First-principles data

RPBE//rev-vdW-DF2 predicts that SiClI* → SiI* + Cl* on the Si-terminated tetragonal WSi2(112) surface has an activation barrier from the adsorbed reactant of 0.31 eV. DFT-PBEsol predicts that the band of the bend of OH bonded to Si (the highest in wavenumber of 3 such; one mode per cell) at the reacting site before the step Hf-O-H* + ZrCl4 → Hf-O-ZrCl3* + HCl (earlier: HfCl4 binds at O-H and loses Cl as HCl, then H2O replaces the grafted group's Cl with OH, releasing HCl (three times)) on (101) surface of α-cristobalite SiO2 with 4.9 Q³ silanols/nm² (A_cell = 1.6 nm²) (remark: not checked against measurements; rough, from few k-points) has an infrared intensity (per cell, summed over both in-plane directions) of 46 km/mol. r2SCAN+rVV10 gives MoOCl4 adsorbed on a full inhibitor layer of butanal (bound by butanal → C4H7O* + ½ H2; 4.0 per nm²) on bare W(110) (1.48 nm² cell) (remark: not checked against measurements; it binds more strongly between the inhibitors; the adsorbed precursor is ionized, so this holds only at about one per cell) a molecular adsorption energy (negative if bound) of -1.36 eV. RPBE//r2SCAN+rVV10 gives the etch step (*Ge)(*Si)(*SiH)SiF + HF(g) + H2O(g) → (*Si)(*SiH)SiF2 + *GeH + H2O(g) (HF breaking the Si-Ge back bond, with H2O as the proton's relay; Ge in place of one of the site's Si neighbours) on Si(100)-(2×1), with one H on each dimer atom (1.18 nm² cell) (remark: r2SCAN+rVV10 missed its lab check on barriers; a higher saddle may lie on the way; the saddle covers only a later part of the step; the saddle covers only part of the step) a reverse barrier (from the adsorbed products) of 1.24 eV. r2SCAN+rVV10 gives monoclinic (P21/c) HfO2 with Si on 3.12% of the cation sites and uncompensated vacancies on 3.12% of the O sites (stress-free, one quasi-random Hf31SiO62 cell) a monoclinic angle of 99.6 degrees and a volume per cation site of 34.25 Å³. one-shot HSE06 on r2SCAN+rVV10 orbitals and geometries gives an isolated slab with 5 metal-atom layers built from bulk P42/nmc HfO2 in the (101) orientation (2 O removed from each face of the 45 Å² slab cell with 2 F added for each one, indexed using cell edges of 3.6, 3.6 and 5.2 Å) (remark: not checked against measurements; it may have no barrier to the lower form; only metastable; the k-mesh can miss a band edge) an ionisation energy (mean of both faces) of 9.98 eV, an electron affinity (mean of both faces) of 3.37 eV and a computed band gap (counting any surface states) of 6.61 eV. scalar-relativistic ωB97M-V gives an isolated pair of neutral Ne and Cd atoms (lowest electronic state found, relative to the separate atoms) (remark: not checked against measurements) an interaction energy (1.8 Å apart) of 3.023 eV, an interaction energy (2 Å apart) of 1.493 eV, an interaction energy (2.2 Å apart) of 0.769 eV, an interaction energy (2.4 Å apart) of 0.403 eV, an interaction energy (2.6 Å apart) of 0.209 eV and an interaction energy (2.8 Å apart) of 0.104 eV. r2SCAN ΔSCF on HSE06 geometries predicts that a Si atom (bonded to 1 H at 1.46 Å and 3 N at 1.68 to 1.72 Å; 1.9 Å into the amorphous Si3N4 from the interface) in a stack of Si3N4 film on the Si(001) substrate (remark: atoms' shifts narrowly missed their lab check; one small model of the interface; the frozen core made Si's shifts 12% too large in test molecules; includes this model's interface dipole) has a core-level Si 2p binding-energy shift (relative to the mean line inside the Si) of 1.67 eV. DFT-r2SCAN gives a Ga atom (bonded to 5 O; 3.55 Å from the defect) at interstitial H (charge -1; as H on metal; nearest metals In at 1.8 Å, In at 1.8 Å, Ga at 2.7 Å, Ga at 3.1 Å and In at 3.2 Å) in a-InGaZnO4 (remark: not checked against measurements; a learned potential made the glass; usually not the lowest form at this charge; without the cell's charged background, about 0.2 eV higher per unit of positive charge; with the core hole its sign may differ) an initial-state Ga 1s binding-energy shift (relative to its element's mean in the defect-free film) of 0.35 eV and an initial-state Ga 1s binding-energy shift (relative to the same atom without the defect) of 0.02 eV. LAK on r2SCAN geometries gives an In atom (bonded to 5 O; 3.69 Å from the defect) at an O vacancy holding one H (charge +1; as H on metal; the missing O was bonded to 3 In; nearest metals In at 2.3 Å, In at 2.7 Å, In at 2.8 Å, In at 2.8 Å and In at 3.6 Å) in a-In2O3 (remark: such values missed their lab check, which had only other elements; a learned potential made the glass) a quadrupole coupling C_Q of ¹¹⁵In of 211 MHz. DFT-PBEsol gives Sn migration by the vacancy mechanism in Rh (Fm-3m) (path: the lowest for long-range travel, on Rh's site, paired with a vacancy of Rh) a migration barrier of 2.19 eV. DFT-r2SCAN predicts that an O atom (bonded to 2 Ga and 1 Zn; 2.86 Å from the defect) at an O vacancy holding two H (charge +2; as one H on metal and a hydroxyl; the missing O was bonded to 2 Ga and 1 Zn; nearest metals Ga at 1.9 Å, Ga at 2.0 Å, Zn at 2.9 Å, Ga at 3.3 Å and Ga at 3.3 Å) in amorphous In-Ga-Zn oxide (In:Ga:Zn = 1:3:2) (remark: not checked against measurements; a learned potential made the glass; without the cell's charged background, about 0.2 eV higher per unit of positive charge; with the core hole its sign may differ) has an initial-state O 1s binding-energy shift (relative to its element's mean in the defect-free film) of 0.84 eV and an initial-state O 1s binding-energy shift (relative to the same atom without the defect) of 0.39 eV. r2SCAN-D4/SMD//B3LYP-D4 gives the aqueous cleavage of the Ge-Si bond of GeH-Si at a corner of a ten-atom cage cut from silicon and capped with H, as on a (111) face, with Si elsewhere (a cluster model of SiGe) by water (adduct-free direct route in pure H₂O, 3 explicit waters in addition to the reactants) (remark: this method missed its lab check; the change with temperature is unreliable; ωB97M-V's barriers for Ge and SiGe are far above those from measured etch rates) a log10 of the Eyring rate per bond in s⁻¹ (80 °C, in pure water) of -16.5 and a log10 of the Eyring rate per bond in s⁻¹ (160 °C, in pure water) of -12.5. DFT-r2SCAN gives diffusion of interstitial fluorine in NbAl3 (I4/mmm) (remark: not checked against measurements; a lower path may have been missed; the barrier differs much at the rougher settings that chose the path) a migration barrier for diffusion within the (001) plane (without zero-point energy) of 0.43 eV and a migration barrier for diffusion within the (001) plane (with zero-point energy) of 0.41 eV. PBE0-D3(BJ)//ωB97X-D3(BJ) predicts that O atom elimination from NbOBr2 upon gas-phase electron capture to leave the NbBr2⁻ anion (remark: not checked against measurements; a ground state's spin is unsure) has a thermochemical threshold energy at 0 K of 5.44 eV. ωB97M-V//r2SCAN+rVV10 predicts that the reaction Zn* + en(g) → Zn(en)* (en = ethylenediamine) at a top Zn atom (originally bonded to 4 F and 1 O) on fluorinated w-ZnO(10-10) (11.9 F/nm²) (A = 1.34 nm² per surface cell) (remark: not checked against measurements; the surface is metastable, as it has a lower form) has a reaction energy of the ligand's uptake of -2.10 eV. r2SCAN+rVV10 gives RuO4 adsorbed on a full inhibitor layer of acetic acid (bound by AcOH → C2H3O2* + ½ H2; 6.7 per nm²) on bare Cu(111) (1.48 nm² cell) (remark: the adsorbed precursor is ionized, so this holds only at about one per cell) a shortest distance from the molecule's O to an inhibitor's H of 2.31 Å, a height of the precursor's Ru above the undisturbed layer's top heavy atom of 2.9 Å and a net Bader charge of the adsorbed molecule of -0.50 e. B2GP-PLYP-D3(BJ)//ωB97X-D3(BJ) predicts that the formation of the CH3CHBr⁺/H⁻ ion pair in electron collisions with free C2H5Br molecules (parent molecule: bromoethane) (remark: not checked against measurements) has a thermochemical threshold energy at 0 K of 11.32 eV. HSE06 ΔSCF on r2SCAN geometries gives an O atom (neighbours Zn at 1.87 Å (which has 4 O), Zn at 1.88 Å (4 O), Zn at 1.93 Å (4 O); 2.84 Å from the defect) at an O vacancy holding one H (charge -1; as H on metal; the missing O was bonded to 4 Zn; nearest metals Zn at 1.6 Å, Zn at 1.8 Å, Zn at 1.9 Å, Zn at 2.1 Å and Zn at 2.9 Å) in Ga-Zn-O in the amorphous phase (Ga:Zn at. ratio 1:2) (remark: not checked against measurements; a learned potential made the glass; it may ionize in a larger cell; metals trap two of the electrons, and in HSE06 such forms are almost never as stable as charge +1; without the cell's charged background, about 0.2 eV higher per unit of positive charge) a core-level O 1s binding-energy shift (relative to its element's mean in the defect-free film) of -0.85 eV. DFT-r2SCAN predicts that nitrogen incorporated on the oxygen sublattice in β-Ga2O3 (C2/m) (4-fold Ga-coordinated O site, mean distance 2.01 Å, total magnetic moment 1 μB for q = 0 and 0 μB for q = -1, metastable configuration for q = 0) (remark: the host also self-traps holes; such energies were too low in their lab check) has a vertical photoionization energy (hole release from charge 0) of 2.29 eV. DFT-r2SCAN predicts that an O atom (bonded to 1 In and 2 Ga; 3.63 Å from the defect) at interstitial H (charge +1; as a hydroxyl; nearest metals Ga at 2.3 Å, Zn at 2.4 Å, Ga at 2.5 Å, Zn at 2.7 Å and Ga at 2.9 Å) in amorphous In-Ga-Zn oxide (In:Ga:Zn = 1:2:1) (remark: such values missed their lab check; a learned potential made the glass) has a quadrupole coupling C_Q of ¹⁷O of 6.78 MHz and a field-gradient asymmetry η of 0.28. LAK + Landauer transport gives Cl on the Ni site at the (110) twin boundary in MnP-type NiSi (segregant areal density 1.47 nm^-2) (remark: the same calculation in r2SCAN missed its lab check on pure metals' clean boundaries; may not be converged) a specific resistance added to the clean boundary's of 0.48 fΩ m², a specific resistance of 1.66 fΩ m², a mean electron reflection probability of 49.9 % and a Landauer conductance per area of 0.3003 ×10¹⁵ S/m². r2SCAN-D4//ωB97X-D3(BJ) predicts that the gas-phase dissociative ionization e⁻ + GaMe(AsH3) → Ga(AsH3) + CH3⁺ + 2 e⁻ (remark: not checked against measurements) has a thermochemical threshold energy at 0 K of 12.49 eV. r2SCAN-D4//PBE0-D3(BJ) gives the gas-phase reaction IrCp(CO)(OH2) → IrCp(OH2) + CO (remark: not checked against measurements) a bond dissociation enthalpy at 298 K of 301.1 kJ/mol. DFT-r2SCAN gives an O vacancy with added N near the interface of amorphous Al2O3 on amorphous In3GaZn2O8 (0.4 Å into the amorphous Al2O3 from interface 1) (remark: one site in one model; a lower structure may be missing; not checked against measurements) a binding energy (positive if bound) relative to a free N atom (charge +2 before and after) of 0.90 eV, a binding energy (positive if bound) relative to a free N atom (Fermi level at the VBM of amorphous In3GaZn2O8) of 0.90 eV, a binding energy (positive if bound) relative to a free N atom (Fermi level at mid-gap of amorphous In3GaZn2O8) of 0.91 eV and a binding energy (positive if bound) relative to a free N atom (Fermi level at the CBM of amorphous In3GaZn2O8) of 2.57 eV. HSE06 (relaxed in HSE06) predicts that O interstitial in amorphous In-Ga-Zn-O (In:Ga:Zn = 2:1:2) (site where the defect of charge 0 relaxes into a peroxide species, one O with Ga and In neighbors at 1.98 and 2.24 Å, its partner with Zn neighbors at 1.95 and 1.99 Å) (remark: a learned potential made the glass; not checked against measurements, and a related check on crystals missed; one site in one model; a lower form of another sort isn't counted) has a transition level below conduction band (0/-1) of 0.23 eV, a transition level below conduction band (-1/-2) of 1.52 eV, a transition level above valence band (0/-1) of 2.04 eV and a transition level above valence band (-1/-2) of 0.75 eV. PBEsol + Boltzmann transport with a constant relaxation time predicts that Pb2P3O10 (Cm) (r2SCAN-relaxed structure, c < a < b) (remark: the same calculation in r2SCAN missed its lab check on Hall coefficients for a constant mean free path; a component's sign depends on the scattering that is assumed; so anisotropic that a polycrystal's value can lie far from the mean) has an ordinary weak-field Hall coefficient at 295 K (negative if electron-like) (averaged over directions) of 3.19 ×10⁻¹⁰ m³/C. r2SCAN+rVV10 gives a surface O atom (bonded to H and Al, and to Sn of the adsorbate; donating 2 H bonds to O; 0.3 Å above the adsorbate-free surface's top heavy atom) beside intact adsorbed SnCl4 on α-Al2O3 (0001) (hydroxylated, bridging OH: 15.3 nm⁻²) (adsorbed at an areal density of 0.73/nm²) (remark: a bond of the surface opens) a bond length O-H of 1.00 Å, a bond length O-Al of 1.97 Å, a bond length O-Sn (to the adsorbate) of 2.06 Å and a shortest hydrogen-bond length from H to its acceptor (donated to O) of 1.82 Å. harmonic transition-state theory on r2SCAN+rVV10//rev-vdW-DF2 gives the elementary step C2H5* → CH3* + CH2* on CoAl(110) with mixed Al/Co termination (remark: the same calculation in rev-vdW-DF2 missed its lab check on barriers; the slab's lower magnetic state isn't used) a log10 of the forward rate constant in s⁻¹ (200 °C) of 0.4, a log10 of the forward rate constant in s⁻¹ (300 °C) of 2.6, a log10 of the forward rate constant in s⁻¹ (400 °C) of 4.1 and a log10 of the backward rate constant in s⁻¹ (300 °C, per site at unit coverages) of -0.5. HSE06 on r2SCAN geometries gives a Ga atom (bonded to 4 O; 3.97 Å from the defect) at interstitial H (charge +1; as a hydroxyl; nearest metals Ga at 2.5 Å, Ga at 2.5 Å, Ga at 2.7 Å, Ga at 2.7 Å and Ga at 2.8 Å) in In-Ga-Zn oxide (amorphous, 1:4:1 metal atomic ratio) (remark: such values missed their lab check; a learned potential made the glass) a quadrupole coupling C_Q of ⁷¹Ga of 15.1 MHz. optB88-vdW//r2SCAN+rVV10 gives the reaction EtSH → C2H5S* + H* (EtSH = ethanethiol) on bare Ru(0001) (1.01 nm² cell) (remark: not checked against measurements) a reaction energy (from the separated reactants to the adsorbed products) of -2.86 eV. PBE0-D3(BJ)/SMD//B3LYP-D4 predicts that the aqueous oxidation of the Si-Si bond of Si(SiH3)(CH3)(OH)-SiH3 (a cluster model of silicon with carbon) by HO2⁻ (reactants plus 3 explicit H2O, etchant conc. 1 M, multistep oxidative route) (remark: this method missed its lab check; the change with temperature is unreliable) has a log10 of the Eyring rate per bond in s⁻¹ (80 °C, 1 mol/L of etchant) of 5.6.